DFT results

* antifluorite K2ReBr6 in Fm-3m: r2SCAN+rVV10 largest local moment 1.96 μ_B, saturation magnetization 0.00 T, energy gain of the FM state over the most stable alternative spin configuration -21 meV per magnetic atom